| Compound | Symmetry | Case | Method | Proportion of heat-carrying phonon scattering due to 4-phonon interactions at 300 K (Peierls-Boltzmann equation, HSE06 hybrid functional) [%] | Λ$_{50}$ at 300 K (phonon BTE, HSE06) [nm] |
|---|---|---|---|---|---|
| CrWO$_4$ | #12 | temperature: 300 | HSE06 | 2.6 | 86.5 |
| GaCrF$_6$ | #148 | temperature: 300 | HSE06 | 9.5 | 17.4 |